## Bi(0001) on SnO2(101) (rutile structure)
r2SCAN+rVV10 with HSE06 band edges results
ΦBn: -0.16 eV

## R-3m MgCN2(01-12) on P63/mmc MoSe2(0001)
r2SCAN+rVV10 with HSE06 band edges results
valence-band offset (film minus the substrate): -0.79 eV
conduction-band offset (film minus the substrate): 2.84 eV

## orthorhombic Sb2S3(100) on a tetragonal Cu2ZnGeS4(001) substrate
r2SCAN+rVV10 with HSE06 band edges results
valence-band offset (film minus the substrate): -0.82 eV
conduction-band offset (film minus the substrate): -0.69 eV

## NaSbO3/LaAlxGa1−xO3 (x = 0.75) heterojunction, strained to SrTiO3 (001)
a dielectric-dependent hybrid + spin-orbit coupling results
valence-band offset (first layer minus the second layer): -0.817 eV
calculated band gap Eg of the first layer: 3.315 eV
calculated band gap Eg of the second layer: 5.483 eV

## orthorhombic Ca2SiO4(010) on a cubic HfO2(110) substrate
r2SCAN+rVV10 with HSE06 band edges results
valence-band offset (film minus the substrate): -0.45 eV
conduction-band offset (film minus the substrate): 0.05 eV

## α-Pt2Si(112) grown on tetragonal Fe2B(101)
r2SCAN+rVV10 results
work of interfacial separation: 3.43 J/m^2
shortest film–substrate distance: 2.17 angstrom
ΔΦ (film relative to the substrate): 1.05 eV

## Ta2Si/3C-SiC(110) interface
DFT (r2SCAN) results
interfacial energy γ: 2.79 J/m^2

## crystalline MoTiC2 in contact with amorphous ZrO2, with 2 interfacial O atoms per nm²
r2SCAN with HSE06 band edges results
remark: a learned potential made the glass; doubtful
ΦBp: 4.056 eV

## Ti2Pd on AlSb(110)
DFT (r2SCAN) results
interfacial energy γ: 0.38 J/m^2

## cubic TiC(100) grown on cubic InAs(100)
r2SCAN+rVV10 results
shortest film–substrate distance: 1.90 angstrom
interface dipole: -0.44 eV

## Mo(110) on Sr-ended SrHfO3(101) (orthorhombic perovskite structure)
r2SCAN+rVV10 with HSE06 band edges results
ΦBn: 1.85 eV

## Fm-3m HfO2(110), distorted by relaxation, on Fm-3m Al(110)
r2SCAN+rVV10 results
remark: an idealized interface; this method failed its lab check
inverse interface capacitance 1/Ci (ions frozen): 0.3 m²/F
interface contribution to EOT (frozen ions): 0.1 angstrom

## Cmcm YGe(001) on Fm-3m Cs2PtCl6(100)
r2SCAN+rVV10 results
shortest film–substrate distance: 2.53 angstrom
interface dipole: -1.09 eV

## Pd(111)/NbN(110)
r2SCAN+rVV10 results
metal–substrate distance: 2.03 angstrom

## crystalline NbRu in contact with amorphous HfO2, with 2 interfacial O atoms per nm²
DFT (r2SCAN) results
remark: a learned potential made the glass; this method failed its lab check
gate electrode EWF: 4.194 eV

## Pd(001) on LiGaO2(010) (β-NaFeO2 structure)
r2SCAN+rVV10 with HSE06 band edges results
ΦBn: 2.13 eV

## cubic ScSb(100) grown on monoclinic NdSe2(100)
r2SCAN+rVV10 results
remark: this method failed a lab check: work of separation
work of interfacial separation: 1.39 J/m^2

## Mg/AlSb(110) interface
DFT (r2SCAN) results
interfacial energy γ: 0.18 J/m^2

## tetragonal CuInS2(110) on a cubic CeO2(110) substrate
r2SCAN+rVV10 with HSE06 band edges results
valence-band offset (film minus the substrate): 2.07 eV
conduction-band offset (film minus the substrate): -0.22 eV

## trigonal Ti2O(0001) grown on orthorhombic HfSi(001)
r2SCAN+rVV10 results
work of interfacial separation: 3.87 J/m^2
shortest film–substrate distance: 2.56 angstrom
ΔΦ (film relative to the substrate): 0.97 eV

## Gd/InP(001) interface
r2SCAN with HSE06 band edges results
remark: this method failed a lab check: a barrier's change between two contacts on one III–V crystal; this method failed a lab check: a barrier's change between two nitrides or other such compounds on Si or Ge; 4f levels left out
ΦBn: -0.11 eV
ΦBp: 1.44 eV

## Al(111) on MgO(110) (rock salt structure)
r2SCAN+rVV10 with HSE06 band edges results
ΦBn: 2.19 eV

## CaHf0.25Sn0.75O3/CaZr0.5Hf0.5O3 on CaHf0.25Sn0.75O3(001)
a dielectric-dependent hybrid + spin-orbit coupling results
valence-band offset (first layer minus the second layer): -0.279 eV
calculated band gap Eg of the first layer: 5.684 eV
calculated band gap Eg of the second layer: 6.424 eV

## TiN(001)/CaF2(111)
r2SCAN+rVV10 results
remark: this method failed a lab check: a work of adhesion's change between two substrates
work of separation (WoS): 0.46 J/m^2
work of adhesion (limited to the metal's work of cohesion): 0.46 J/m^2
Young contact angle θY: 138 °

## Mo(111)/MoSe2 monolayer contact
r2SCAN+rVV10 results
work of adhesion W_adh for rigid separation: 1.681 J/m^2
interlayer spacing at the contact: 2.071 angstrom
contact work function: 4.025 eV
change in E_vac after adding the 2D layer: 0.489 eV

## P63/mmc La(0001) on Fm-3m LiCl(100)
r2SCAN+rVV10 with HSE06 band edges results
remark: this method failed a lab check: a barrier's change between two metals on one substrate
ΦBn: 1.70 eV
ΦBp: 6.19 eV

## CuAu(101)/CuAlO2(01−12)
r2SCAN+rVV10 with HSE06 band edges results
ΦBn: 1.77 eV

## C15 LuIr2(100) grown on B2 HoMg(100)
r2SCAN+rVV10 results
work of interfacial separation: 4.36 J/m^2
shortest film–substrate distance: 2.63 angstrom
ΔΦ (film relative to the substrate): 1.02 eV

## Fe3Si/diamond(110) interface
DFT (r2SCAN) results
interfacial energy γ: 4.71 J/m^2

## crystalline MgMo on amorphous Al2O3
DFT (r2SCAN) results
remark: a learned potential made the glass; this method failed its lab check
gate electrode EWF: 3.527 eV

## fcc Pt(100) grown on orthorhombic RuAs2(101)
r2SCAN+rVV10 results
shortest film–substrate distance: 2.43 angstrom
interface dipole: 1.01 eV

## cubic NiAl(110)/monoclinic BaBiO3(10-1) stack
r2SCAN+rVV10 with HSE06 band edges results
remark: this method failed a lab check: a barrier's change between two metals on one substrate
ΦBn: -0.39 eV
ΦBp: 0.98 eV